Computed values

AuBiO4 in #82 by HSE => formation energy from the elements -0.20 eV atom⁻¹
Mg3AuAg2 in #123 by HSE => formation energy from the elements -0.35 eV atom⁻¹
Sc2NaCuO4 in R-3m, 1 + 1 superlattice by SevenNet-l3i5 (machine-learned potential) => formation energy from the elements -2.50 eV atom⁻¹
Be2CdHgSe4 in I-4 by GGA-PBEsol => formation energy from the elements -0.57 eV atom⁻¹